First-principles data

| formula | space group | functional | result |
|---|---|---|---|
| K3HoBr6 | P21/c | r²SCAN+rVV10 | conduction-band density-of-states effective mass 6.7 m_0; conduction-band effective DOS at 300 K 4.3e+20 per cm³; splitting between the lowest and second-lowest conduction bands 0.00 eV; hole effective mass mp* 15 m_0; m*_DOS,h 17 m_0; effective density of states for holes at T = 300 K 1.8e+21 per cm³ |
| cesium molybdenum oxide (Cs₂Mo₇O₂₂) | C2/c | r²SCAN | conduction-band density-of-states effective mass 5.9 m_0; conduction-band effective DOS at 300 K 3.6e+20 per cm³; splitting between the lowest and second-lowest conduction bands 0.00 eV; hole effective mass mp* 5.2 m_0; m*_DOS,h 7.3 m_0; effective density of states for holes at T = 300 K 4.9e+20 per cm³ |
| Ca₄NdO(BO₃)₃ | Cm | r²SCAN | conduction-band density-of-states effective mass 1.2 m_0; conduction-band effective DOS at 300 K 3.4e+19 per cm³; splitting between the lowest and second-lowest conduction bands 0.32 eV; hole effective mass mp* 2.9 m_0; m*_DOS,h 3.0 m_0; effective density of states for holes at T = 300 K 1.3e+20 per cm³ |
| RhPSe | Pmn2₁ | r²SCAN | conduction-band density-of-states effective mass 0.83 m_0; conduction-band effective DOS at 300 K 1.9e+19 per cm³; splitting between the lowest and second-lowest conduction bands 0.00 eV; hole effective mass mp* 0.37 m_0; m*_DOS,h 0.59 m_0; effective density of states for holes at T = 300 K 1.1e+19 per cm³ |
| Ni6PdO8 | Fm-3m | r²SCAN+U | conduction-band density-of-states effective mass 2.0 m_0; conduction-band effective DOS at 300 K 6.9e+19 per cm³; E(next same-spin CB) − E(lowest CB) 0.78 eV; hole effective mass mp* 1.4 m_0; m*_DOS,h 2.1 m_0; effective density of states for holes at T = 300 K 7.8e+19 per cm³ |
| CaZn2TcN4 | Pmn21 | r²SCAN | conduction-band density-of-states effective mass 6.4 m_0; conduction-band effective DOS at 300 K 4.1e+20 per cm³; E(next same-spin CB) − E(lowest CB) 0.00 eV; hole effective mass mp* 1.7 m_0; m*_DOS,h 4.1 m_0; effective density of states for holes at T = 300 K 2.1e+20 per cm³ |
| FrAgGeF₆ | P312 | r²SCAN | conduction-band density-of-states effective mass 0.59 m_0; conduction-band effective DOS at 300 K 1.1e+19 per cm³; splitting between the lowest and second-lowest conduction bands 3.38 eV; hole effective mass mp* 48 m_0; m*_DOS,h 35 m_0; effective density of states for holes at T = 300 K 5.2e+21 per cm³ |
| cesium lithium gallium fluoride (Cs₂LiGaF₆) | P3̄m1 | r²SCAN | conduction-band density-of-states effective mass 0.52 m_0; conduction-band effective DOS at 300 K 9.3e+18 per cm³; splitting between the lowest and second-lowest conduction bands 1.82 eV; hole effective mass mp* 19 m_0; m*_DOS,h 20 m_0; effective density of states for holes at T = 300 K 2.2e+21 per cm³ |
| RbSO₂Br | Pmmn | r²SCAN+rVV10 | conduction-band density-of-states effective mass 5.3 m_0; conduction-band effective DOS at 300 K 3e+20 per cm³; splitting between the lowest and second-lowest conduction bands 0.00 eV; hole effective mass mp* 0.70 m_0; m*_DOS,h 9.0 m_0; effective density of states for holes at T = 300 K 6.8e+20 per cm³ |
| cesium uranium oxide (CsU₂O₆) | Imma | r²SCAN+U | conduction-band density-of-states effective mass 23 m_0; conduction-band effective DOS at 300 K 2.8e+21 per cm³; E(next same-spin CB) − E(lowest CB) 0.00 eV; m*_DOS,h 33 m_0; effective density of states for holes at T = 300 K 4.7e+21 per cm³; ΔE to next VB (same spin) 1.11 eV |
| TbFe(CN)₆·4H₂O | Cmcm | r²SCAN+rVV10 | conduction-band density-of-states effective mass 4.8 m_0; conduction-band effective DOS at 300 K 2.7e+20 per cm³; E(next same-spin CB) − E(lowest CB) 3.34 eV; hole effective mass mp* 6.3 m_0; m*_DOS,h 5.3 m_0; effective density of states for holes at T = 300 K 3.1e+20 per cm³ |
| potassium palladium protactinium sulfide (KPdPaS₃) | Cmcm | r²SCAN | conduction-band density-of-states effective mass 17 m_0; conduction-band effective DOS at 300 K 1.8e+21 per cm³; splitting between the lowest and second-lowest conduction bands 0.00 eV; hole effective mass mp* 1.8 m_0; m*_DOS,h 3.2 m_0; effective density of states for holes at T = 300 K 1.4e+20 per cm³ |
| BaGa₂Te₂S₂ | Cccm | r²SCAN+rVV10 | conduction-band density-of-states effective mass 0.44 m_0; conduction-band effective DOS at 300 K 7.4e+18 per cm³; splitting between the lowest and second-lowest conduction bands 1.21 eV; hole effective mass mp* 0.76 m_0; m*_DOS,h 1.7 m_0; effective density of states for holes at T = 300 K 5.4e+19 per cm³ |
| cesium rubidium manganese bromide (Cs₃RbMn₂Br₈) | P3̄m1 | r²SCAN+U+rVV10 | conduction-band density-of-states effective mass 0.45 m_0; conduction-band effective DOS at 300 K 7.7e+18 per cm³; E(next same-spin CB) − E(lowest CB) 0.48 eV; hole effective mass mp* 6.2 m_0; m*_DOS,h 9.6 m_0; effective density of states for holes at T = 300 K 7.5e+20 per cm³ |
| V₆O₇F₅ | P1 | r²SCAN+U | conduction-band density-of-states effective mass 2.9 m_0; conduction-band effective DOS at 300 K 1.2e+20 per cm³; E(next same-spin CB) − E(lowest CB) 0.29 eV; separation between the spin-up and spin-down conduction band minima 1.27 eV; hole effective mass mp* 5.7 m_0; m*_DOS,h 3.5 m_0 |
| calcium lanthanum vanadium oxide (CaLa₂VO₆) | P2₁/c | r²SCAN+U | conduction-band density-of-states effective mass 1.8 m_0; conduction-band effective DOS at 300 K 6e+19 per cm³; E(next same-spin CB) − E(lowest CB) 0.00 eV; separation between the spin-up and spin-down conduction band minima 0.67 eV; hole effective mass mp* 6.6 m_0; m*_DOS,h 4.7 m_0 |